Simulation summary

With GGA-PBEsol, we obtain for PtNiSi in P4/nmm a K0 of 235 GPa.

Calculations on Ta2NbRu in Fm-3m with r²SCAN yield a K0 of 234 GPa.

Calculations on SrPtBi2 in Cmmm with PET-OMAD-S (machine-learned potential) yield a K0 of 47 GPa.

Calculations on Mg2Si (dimagnesium silicide) in P-62m with GGA-PBEsol yield a K0 of 60 GPa. When Mg2Si (Fm-3m) is measured, the bulk modulus is 57 GPa.

With GFN1-xTB (tight binding), we obtain for InGa2Al2As5 in I-4m2 a K0 of 61 GPa.

Calculations on LaLuH4 in P4/nmm (2 + 2 superlattice) with PET-OMat-S (machine-learned potential) yield a K0 of 72 GPa.

With PET-OMat-S (machine-learned potential), we obtain for CsVCl6 in C2/m a K0 of 6 GPa.

With GGA-PBEsol, we obtain for HfCu4Zn in F-43m a K0 of 157 GPa.

With GGA-PBEsol, we obtain for ordered Ga0.25Al0.75Sb in P-4m2 a K0 of 53 GPa.

Calculations on InAlAsBi in Pmmn with PET-OMAD-S (machine-learned potential) yield a K0 of 56 GPa.

With GGA-PBEsol, we obtain for CsAgCaTe2 in I-4m2 a K0 of 19 GPa.

Calculations on NiAs-type nickel sulphide with GGA-PBEsol yield a K0 of 160 GPa. In the lab, it shows a bulk modulus of 156 GPa (NiAs type, diamond-anvil powder XRD).

Calculations on InAlGa2P2Bi2 in Amm2 with PET-OMat-S (machine-learned potential) yield a K0 of 48 GPa.

With GGA-PBEsol, we obtain for Ca3SSe2 in Immm a K0 of 55 GPa.

With SevenNet-0 (machine-learned potential), we obtain for YSc3C2S2 in P3m1 a K0 of 113 GPa.

With GGA-PBEsol, we obtain for MgHg2SeTe2 in P3m1 a K0 of 42 GPa.

Calculations on SrTi2N3 in Immm with HSE yield a K0 of 184 GPa.

Calculations on CdBe2S3 in I-4m2 with PET-OMAD-S (machine-learned potential) yield a K0 of 79 GPa.

Calculations on Hf2V2CN2 in Imm2 with GGA-PBEsol yield a K0 of 237 GPa.

With HISS, we obtain for LaYAl2 in P4/mmm a K0 of 60 GPa.

Calculations on V3Si5Ge in C2 with MACE-MPA-0 (machine-learned potential) yield a K0 of 210 GPa.

Calculations on ordered LaCl1.5I1.5 in P-6 with GGA-PBEsol yield a K0 of 32 GPa.

Calculations on Au4Ag3 in I4/mmm with GGA-PBEsol yield a K0 of 150 GPa.

Calculations on SnSi11 in Pmm2 with PET-OMAD-S (machine-learned potential) yield a K0 of 82 GPa.